CaYCo<sub>4</sub>Ge<sub>4</sub> in P4/mmm, tetragonal was studied in DFT-r2SCAN, where its reflectance (λ = 450 nm) equals 46 %, its reflectance (λ = 550 nm) equals 41 %, its reflectance (λ = 633 nm) equals 44 % and its reflectance (λ = 650 nm) equals 46 %.
Within DFT-r2SCAN, Pd7InBi2Sb2 in C2/m is found to have a reflectance (λ = 450 nm) of 63 %, a reflectance (λ = 550 nm) of 68 %, a reflectance (λ = 633 nm) of 70 % and a reflectance (λ = 650 nm) of 71 %.
SrMg<sub>2</sub>In<sub>2</sub> in P4/nmm, tetragonal was studied in DFT-r2SCAN, where its reflectance (λ = 450 nm) equals 58 %, its reflectance (λ = 550 nm) equals 52 %, its reflectance (λ = 633 nm) equals 59 % and its reflectance (λ = 650 nm) equals 59 %.
Ag₆CrSiO₈ in I4₁/amd was studied in DFT-r2SCAN, where its reflectance (λ = 450 nm) equals 27 %, its reflectance (λ = 550 nm) equals 24 %, its reflectance (λ = 633 nm) equals 25 % and its reflectance (λ = 650 nm) equals 25 %.
Rb5Au2Te in I4/mcm was studied in DFT-r2SCAN, where its reflectance (λ = 450 nm) equals 27 %, its reflectance (λ = 550 nm) equals 18 %, its reflectance (λ = 633 nm) equals 10 % and its reflectance (λ = 650 nm) equals 8 %.
Within DFT-r2SCAN, Hf<sub>6</sub>ZnAl<sub>2</sub> in P-62m, hexagonal is found to have a reflectance (λ = 450 nm) of 50 %, a reflectance (λ = 550 nm) of 58 %, a reflectance (λ = 633 nm) of 58 % and a reflectance (λ = 650 nm) of 59 %.
Within DFT-r2SCAN, Sr3Cu2Zn9 in Immm is found to have a reflectance (λ = 450 nm) of 57 %, a reflectance (λ = 550 nm) of 64 %, a reflectance (λ = 633 nm) of 66 % and a reflectance (λ = 650 nm) of 65 %.
Ag3In2Ga in Cmcm was studied in DFT-r2SCAN, where its reflectance (λ = 450 nm) equals 76 %, its reflectance (λ = 550 nm) equals 79 %, its reflectance (λ = 633 nm) equals 80 % and its reflectance (λ = 650 nm) equals 80 %.